diamond cubic Si [Fd-3m], Ga on Si's site next to Pt on Si's site, charge 0, spin 1/2, about Cs symmetry, nucleus: Si with 4 Si at 2.35 to 2.36 Å, 5.99 Å from the atom with the most spin, mean of 2 alike by DD-PBE0 on HSE06 geometries (remark: the isotropic part lacks core polarization) → ²⁹Si isotropic hf coupling (Axx + Ayy + Azz)/3 -13.6 MHz, axial spin-dipolar term b of the ²⁹Si A-tensor (A∥ = a_iso + 2b) -2.41 MHz
hydroxylated monoclinic HfO2(-111) with 2.3 terminal and 2.3 bridging OH/nm², reaction O-H* + O-Ti(OiPr)3* → (O)2Ti(OiPr)2* + iPrOH (later ligand exchange; following O-H* + Ti(OiPr)4 → O-Ti(OiPr)3* + iPrOH; the grafted Ti is bonded to two O of the surface), surface cell area 1.31 nm² by r²SCAN+rVV10 → TS distance between the H and O atoms that become bonded 1.11 Å, TS bond length of the O–H bond that is cleaved 1.36 Å, TS bond length of the Ti–O bond that is cleaved 2.14 Å, lower bound on the imaginary frequency of the transition state 87 cm-1
one F atom replacing one O atom in amorphous Ga-Zn oxide (Ga:Zn atomic ratio 2:1), O site originally coordinated by two Ga at 1.82 and 1.84 Å and one Zn at 1.95 Å by HSE06 hybrid DFT (remark: a learned potential made the glass; not checked against measurements; one site in one model; a lower form exists; includes a lasting rearrangement of the glass) → Fermi level, counted upwards from the conduction band minimum, at which the ion takes two electrons and parts into a neutral O vacancy and a distant ion (charge +1) -0.24 eV
the reaction RhCl(CO)2* + BH2* → Rh(CO)2* + BH2Cl* on Rh(111) by harmonic transition-state theory on RPBE//rev-vdW-DF2 (remark: a ligand is bound by another atom than usual) → log10 of the reverse rate constant in s⁻¹ at 300 °C, per site at unit coverages 8.5
initially bare Ag(111), after adsorbing 13.9 Br per nm², reaction HBr(g) → Br(surface) + 1/2 H2(g), 0.86 nm² cell by RPBE//r²SCAN+rVV10 (remark: r2SCAN+rVV10 missed its lab check; a rebuilt layer, which a real surface needn't reach) → mean ΔE_rxn from zero up to this coverage -0.30 eV
tetragonal (P42/nmc) Hf0.5Zr0.5O2:Al,Cl with Al at a cation-site fraction of 6.25% and Cl at an anion-site fraction of 3.12%, relaxed lattice parameters and positions (zero stress), one Hf15Zr15Al2O62Cl2 SQS, no configurational averaging by r²SCAN+rVV10 → effective coordination number of aluminum 4.0, mean bond distance of Al to its bonded neighbours 1.803 Å, effective coordination number of hafnium 6.2, mean bond distance of Hf to its bonded neighbours 2.126 Å, effective coordination number of zirconium 6.4, mean bond distance of Zr to its bonded neighbours 2.142 Å
perovskite BaZrO3 with 1 Mg for Zr and 1 W for Zr in 8 formula units, lowest arrangement found, stress-free, space group C2/m, pseudocubic axes a ≤ b ≤ c by PBEsol on r²SCAN+rVV10 geometries (remark: this method missed its lab check; its symmetry isn't settled) → ε∞,aa 4.94, bb component of the electronic dielectric tensor 4.94, optical dielectric constant along the c axis 4.94
abstraction reaction Sn(CH3)4 + O → Sn(CH2)(CH3)3 + OH in the gas phase by r²SCAN-D4//ωB97X-D3(BJ) (remark: the same calculation in ωB97M-V missed its lab check on activation energies) → ΔH‡ (298 K, triplet path, vs. separated reactants) -23.8 kJ/mol
HfZrO4 [Pc], La on Hf's site, polar orthorhombic phase, Hf and Zr in alternate (001) planes, charge +1, spin 1, about C1 symmetry, nucleus: Zr with 7 O at 2.03 to 2.28 Å, 8.3 Å from the atom with the most spin by PBEsol on HSE06 geometries (remark: a lower, rearranged state exists; the defect's images may have set the spin's place) → CQ(⁹¹Zr) 23.1 MHz, site spin magnetisation (Voronoi-cell integration) 0.008 electrons
InSb (F-43m) with Te on 3.12% of the Sb sites (4.5×10²⁰ cm⁻³), periodic array of neutral dopants, at the undoped r2SCAN+rVV10 lattice by r2SCAN meta-GGA (remark: not checked against measurements; rough, as the carriers share unlike valleys) → mean normal strain (εxx + εyy + εzz)/3 on freeing the cell 0.216 %, linear lattice strain per unit dopant concentration 4.78 Å³, calculated band gap change due to dopant-induced lattice strain alone -0.039 eV
bare r-TiO2(110) (r = rutile), reaction Ti* + 4 Htfac(g) → Ti vacancy holding 4 H + Ti(tfac)4(g) (tfac = trifluoroacetylacetonate) at a top Ti atom (originally bonded to 5 O), surface unit cell of 1.15 nm² by HSE06-D3(BJ)//r²SCAN+rVV10 (remark: r2SCAN+rVV10 missed its lab check on which materials etch; sensitive to the slab's thickness) → energy change of the overall reaction per etched atom -0.80 eV
gallium nitride, B–Li defect pair (B_Ga–Li_i), charge +1, Cs symmetry, local vibrational mode: the 2nd highest of 9 by PBEsol at r²SCAN's lattice (remark: may lie within the host's longitudinal optical band) → harmonic wavenumber ν̃ 756 cm-1
hydroxylated α-cristobalite SiO2(101) (single silanols, 4.9 OH/nm²), band of the bend of OH bonded to Hf and Si (mixed with the Si-O stretch of OH bonded to Si; one mode per cell) at the reacting site before the step O-Hf(OMe)3* + H2S → O-Hf(OMe)2(SH)* + MeOH (earlier: Hf(OMe)4 monomer binds at O-H and loses OMe as MeOH), 1.6 nm² supercell by r²SCAN+rVV10 → contrib. of named motion to band 51 %
gaseous Ni(OH)(dmap), name: (1-dimethylamino-2-propoxo)(hydroxo)nickel by G0W0@ωB97X-D3(BJ)//ωB97X-D3(BJ) (remark: not checked against measurements) → electron binding energy of occupied level 13, numbered downward from the highest with degenerate levels taken together 11.5 eV, electron binding energy of occupied level 14, numbered downward from the highest with degenerate levels taken together 11.9 eV, electron binding energy of occupied level 15, numbered downward from the highest with degenerate levels taken together 12.4 eV, electron binding energy of occupied level 16, numbered downward from the highest with degenerate levels taken together 12.4 eV, electron binding energy of occupied level 17, numbered downward from the highest with degenerate levels taken together 12.4 eV, electron binding energy of occupied level 18, numbered downward from the highest with degenerate levels taken together 12.7 eV
(2×2)-O_fcc/Ir(111) at θ_O = 0.25, C atom (bonded to 3 H and N; one of 2 alike) of intact adsorbed SiH3(NMe2), at a coverage of 0.98/nm² by RPBE ΔSCF on r²SCAN+rVV10 geometries (remark: its lab check passed, but had no case like this; at best metastable, as a reacted form is lower) → binding energy of the C 1s photoemission line (zero at the Fermi level, calibrated using one measured line) 285.12 eV
clean GaAs(110) slab, Zr atom (bonded to 4 N, and to As of the surface) of intact adsorbed Zr(NMe2)4, at a coverage of 0.74/nm² by r²SCAN ΔSCF on r²SCAN+rVV10 geometries (remark: not checked against measurements; less sure for a transition metal in a compound) → initial-state part of the Zr 3d5/2 shift (relative to Zr bonded to 4 N in gaseous Zr(NMe2)4) 2.34 eV
amorphous In-Ga oxide (In:Ga = 3:1), In atom (bonded to 6 O; 3.94 Å from the defect) at an O vacancy holding one H (charge +1; as H on metal; the missing O was bonded to 2 In and 2 Ga; nearest metals Ga at 1.9 Å, In at 2.3 Å, Ga at 2.4 Å, In at 2.5 Å and Ga at 3.4 Å) by LAK on r²SCAN geometries (remark: such values missed their lab check, which had only other elements; a learned potential made the glass; the structure isn't a minimum in HSE06; includes a lasting rearrangement of the glass) → ¹¹⁵In nuclear quadrupole coupling constant (C_Q) -248 MHz
gas-phase protolysis TiCpCl3 + HI → TiCl3I + CpH by PW6B95-D3(BJ)//ωB97X-D3(BJ) (remark: the same calculation in ωB97M-V missed its lab check on transition metals' reaction enthalpies) → 298 K reaction enthalpy 46.1 kJ/mol
cubic boron nitride, Mn on the B site, charge +2, spin 1, about Td symmetry, nucleus: Mn with 4 N at 1.73 Å, part of the defect and with the most spin by HSE06 hybrid DFT (remark: transition-metal guests' couplings missed their lab check; the orbital term is left out, and may be large) → ⁵⁵Mn Fermi contact parameter -45.4 MHz, uniaxial hyperfine parameter b of manganese-55 (defined by A∥ = a + 2b) 0.00 MHz
an N vacancy near the interface of SiO2 on Si3N4 (model 2), 0.0 Å into the amorphous Si3N4 from interface 1 by TASK (remark: one site in one model; one charge is only metastable; the glass itself may hold the carrier; the defect moves or rebonds away from this site; includes a wider rearrangement of the stack; its rebonding leaves an atom further out short of a bond; an unsure charge correction; the same calculation in HSE06 missed its lab check) → ε(+3/+1) − E_VBM, a-Si3N4 -0.09 eV
bare Pd(111), C atom (bonded to 3 H and C) of intact adsorbed EtOH, coverage 0.95 per nm² by PBEsol ΔSCF on r²SCAN+rVV10 geometries → binding energy of the C 1s photoemission line (zero at the Fermi level, calibrated using one measured line) 284.11 eV
alpha-aluminum oxide [R-3c], C–Cu defect pair (C_O–Cu_i), charge 0, C1 symmetry, local vibrational mode: the 2nd highest of 2 by PBEsol at r²SCAN's lattice (remark: its lab check passed, but had no case like this; may lie within the host's longitudinal optical band) → harmonic wavenumber ν̃ 877 cm-1
gallium phosphide, O–vacancy defect pair (O_P–v_Ga), charge 0, spin 1, about C3v symmetry, nucleus: Ga with 4 P at 2.36 to 2.39 Å, 2.36 Å from the atom with the most spin, mean of 6 alike by r²SCAN on HSE06 geometries (remark: the isotropic part lacks core polarization; in a test radical the isotropic part was over 25% off the all-electron value) → ⁶⁹Ga isotropic hyperfine coupling -8.04 MHz, b(⁶⁹Ga) (axial hf term, A∥ = a + 2b) 3.11 MHz
regular O atom near the interface of SiO2 on 4H-SiC(1-100), 1.2 Å into the amorphous SiO2 from interface 2, total charge +1, reaction: H in a bond of the channel → H on the interface's O by HSE06 hybrid DFT (remark: one path at one site in one model; not checked against measurements) → forward activation energy 1.43 eV, reverse reaction barrier 2.21 eV, EFS − EIS -0.78 eV